First-principles data

- adatom-reconstructed clean Ge(111)-2×2, neutral Ga atom on Ge's site, A = 1.66 nm² per surface cell: r²SCAN+rVV10 (remark: this method missed its lab check; may include the trapping of the dopant's carrier) L6-to-adatom-site segregation energy, negative if favourable -0.15 eV, layer-6-to-top-layer segregation energy at an adatom-bearing site, negative if favourable -0.02 eV, energy change on moving the atom from the sixth atomic layer to a threefold top-layer site, negative if favourable -0.04 eV, segregation energy from the sixth atomic layer to the second atomic layer, negative if favourable 0.04 eV, total-energy difference E_3rd layer − E_6th layer -0.16 eV